Simulation summary

MgCdSi₂As₄ (1 1 0) (#82), top layer As, then CdSi and, on the other side, top layer As, then MgSi by r²SCAN -> mean surface energy 0.68 J/m², empty surface states below conduction bottom 0.60 eV, mean tensile surface stress averaged over directions 0.8 N/m
NdCu₄Al₈ (1 1 0) (#139), top layer 2 Al, then 2 Al and 2 Cu and, on the other side, top layer NdCu₂, then 2 Al by r²SCAN -> mean surface energy 1.41 J/m², mean tensile surface stress averaged over directions 1.8 N/m
CuSnIrS4 (Imma), (101) surface, ending in Sn over Cu and, on the other side, ending in Cu over 2 S by r²SCAN -> mean surface energy 0.52 J/m², mean tensile surface stress averaged over directions 0.0 N/m
Sc₄PdAg₃ (1 0 0) (#123), top layer 2 Ag (out of PdAg₃), then 4 Sc and, on the other side, top layer PdAg (out of PdAg₃), then 4 Sc by r²SCAN -> mean surface energy 1.45 J/m², mean tensile surface stress averaged over directions 1.1 N/m
ZnAlSbTe (R3m), (10-11) surface, ending in Te over Al and, on the other side, ending in Zn over Sb by r²SCAN+rVV10 -> mean surface energy 0.80 J/m², mean tensile surface stress averaged over directions 0.2 N/m
La₂MnAgAs₂O₂ (1 0 0) (#115), top layer LaAgAsO, then LaMnAsO and, on the other side, top layer LaMnAsO, then LaAgAsO by r²SCAN -> mean surface energy 1.00 J/m², mean tensile surface stress averaged over directions 0.2 N/m
ZrMn₆Sn₆ (0001) (#191), top layer 2 Sn, then Sn and, on the other side, top layer Sn, then 3 Mn by r²SCAN -> mean surface energy 0.82 J/m², mean tensile surface stress averaged over directions 1.2 N/m
LaCoAl4 (Pmma), (100) surface, ending in Al over Al and LaCoAl and, on the other side, ending in Al over LaCoAl by r²SCAN -> mean surface energy 1.72 J/m², mean tensile surface stress averaged over directions 0.2 N/m
TaFeCoGa (1 1 1) (#216), top layer 0.25 Co (out of Co), then Ta and, on the other side, top layer 0.75 Co (out of Co), then Ga by r²SCAN -> mean surface energy 2.84 J/m², mean tensile surface stress averaged over directions 2.2 N/m
Ti₄ON₃ (1 0 0) (#221), top layer Ti₂ON, then Ti₂N₂ and, on the other side, top layer Ti₂N₂, then Ti₂ON by r²SCAN -> mean surface energy 1.40 J/m², mean tensile surface stress averaged over directions 4.9 N/m
boron carbide (B₁₃C₂), (101̄4) face, top layer 3 B, then 3 B and C and, on the other side, top layer B, then 3 B by r²SCAN -> mean surface energy 2.75 J/m², mean tensile surface stress averaged over directions 0.3 N/m
Li₂₃Sr₆ (1 0 0) (#225), top layer half a layer of Li, then 4 Li and Sr and, on the other side, top layer half a layer of Li, then Li₃Sr₄ by r²SCAN -> mean surface energy 0.49 J/m², mean tensile surface stress averaged over directions 0.1 N/m
Mn₃NiN antiperovskite (1 0 0), top layer Mn₂N, then MnNi and, on the other side, top layer MnNi, then Mn₂N by r²SCAN -> mean surface energy 1.49 J/m², mean tensile surface stress averaged over directions 1.8 N/m
Y14ScIn (P4/mmm), (100) surface, ending in Y2.5In0.5 (out of Y3In) over 4 Y and, on the other side, ending in Y0.5In0.5 (out of Y3In) over 4 Y by r²SCAN -> mean surface energy 1.06 J/m², mean tensile surface stress averaged over directions 0.7 N/m
Mg₂SnSiP₄ (1 0 1) (#82), top layer half a layer of P, then Mg, P and Sn and, on the other side, top layer half a layer of P, then Mg by r²SCAN -> mean surface energy 0.91 J/m², filled surface states above valence top 0.28 eV, empty surface states below conduction bottom 0.36 eV, mean tensile surface stress averaged over directions 1.2 N/m
AgCr₂Te₄ (1 0 0) (#227), top layer Ag, then 2 Te and, on the other side, top layer 2 Te, then 2 Cr by r²SCAN+rVV10 -> mean surface energy 0.71 J/m², mean tensile surface stress averaged over directions 0.5 N/m
Pa3Sb4 (I-43d), (100) surface, ending in Pa over 2 Sb and, on the other side, ending in 2 Sb over 2 Pa by r²SCAN+rVV10 -> mean surface energy 1.21 J/m², mean tensile surface stress averaged over directions 0.2 N/m
K2B12F12 (C2/c), (110) surface, ending in 2 F (out of 3 F) over half a plane of K, F (out of 3 F) and 2 B by r²SCAN -> mean surface energy 0.15 J/m², filled surface states above valence top 0.30 eV, mean tensile surface stress averaged over directions -0.2 N/m
Hf₃Cu₄Si₂ (112̄1) (#189), top layer 2 Si, then 2 Hf and, on the other side, top layer 2 Cu, then Hf by r²SCAN -> mean surface energy 2.06 J/m², mean tensile surface stress averaged over directions 1.7 N/m
Sn₂TaNbS₄ (101̄1) (#187), top layer Nb, then Sn and S and, on the other side, top layer Ta, then S by r²SCAN -> mean surface energy 0.98 J/m², mean tensile surface stress averaged over directions 0.5 N/m
Ba3Sr3As2P4 (P-62m), (10-11) surface, ending in Sr over Ba and, on the other side, ending in Ba over P by r²SCAN+rVV10 -> mean surface energy 0.82 J/m², mean tensile surface stress averaged over directions 0.4 N/m
Hf₂PtAl₃ (011̄2) (#166), top layer Hf, then PtAl and, on the other side, top layer 2 Al, then Hf by r²SCAN -> mean surface energy 2.12 J/m², mean tensile surface stress averaged over directions 2.3 N/m
ScMn6Ge6 (P6/mmm), (0001) surface, ending in 2 Ge over Ge and, on the other side, ending in Ge over 3 Mn by r²SCAN -> mean surface energy 1.57 J/m², mean tensile surface stress averaged over directions 1.6 N/m
BaZn₃(BO₃)₂F₂ (0001) (#147), top layer Zn, then BO₃ and, on the other side, top layer F, then Ba by r²SCAN -> mean surface energy 0.58 J/m², empty surface states below conduction bottom 0.20 eV, mean tensile surface stress averaged over directions 0.7 N/m
Ba₃Mg₇In₄ (0 0 1) (#12), top layer Mg, then Mg and Mg and, on the other side, top layer Mg, then Mg and BaIn by r²SCAN -> mean surface energy 0.61 J/m², mean tensile surface stress averaged over directions 0.5 N/m
Sc3Ir4Zn (P4/mmm), (001) surface, ending in Zn over Ir and, on the other side, ending in Ir over Sc by r²SCAN -> mean surface energy 2.19 J/m², mean tensile surface stress averaged over directions 1.7 N/m
Zr9Mo4B (P63/mmc), (10-11) surface, ending in Mo over Zr and, on the other side, ending in Zr over 2 Mo by r²SCAN -> mean surface energy 2.16 J/m², mean tensile surface stress averaged over directions 1.8 N/m
Cu3AsSeS3 (Cm), (001) surface, ending in half a plane of Cu over 2 S and, on the other side, ending in half a plane of Cu over SeS by r²SCAN -> mean surface energy 0.47 J/m², mean tensile surface stress averaged over directions -0.1 N/m
Ag2ZnSnS4 (I-42m), (101) surface, ending in Ag over S and, on the other side, ending in S over Sn by r²SCAN -> mean surface energy 0.57 J/m², mean tensile surface stress averaged over directions 0.4 N/m
MgCr₂S₄ (1 0 0) (#227), top layer half a layer of Mg, then 2 S by r²SCAN -> mean surface energy 0.78 J/m², filled surface states above valence top 0.51 eV, empty surface states below conduction bottom 0.18 eV, mean tensile surface stress averaged over directions 0.9 N/m
SmAgSi (101̄0) (#189), top layer SmAgSi, then Ag and, on the other side, top layer Ag, then Si by r²SCAN -> mean surface energy 1.41 J/m², mean tensile surface stress averaged over directions 0.6 N/m
C15 CaAl₂ (1 1 1), top layer half a layer of Ca, then Al and, on the other side, top layer half a layer of Ca, then 3 Al by r²SCAN -> mean surface energy 1.03 J/m², mean tensile surface stress averaged over directions 1.1 N/m